crystal & space group & method & compression modulus [GPa] \\
\hline
Sc4AlSeS2 & P2/m & PBEsol & 89 \\
Mn5Ru & Amm2 & SevenNet-0 (machine-learned potential) & 282 \\
Ca2IrO4 & I4/mmm & PBEsol & 163 \\
SbGaF6 & R-3 & r2SCAN & 22 \\
HfV2Te4 & Cm & MACE-MPA-0 (machine-learned potential) & 43 \\
Ru5RhAl6 & Cmmm & PET-OMat-S (machine-learned potential) & 194 \\
C5H10N2Se2 & C2/c & rVV10 & 15 \\
Pt2AgIn4 & R-3m & HSE06 & 76 \\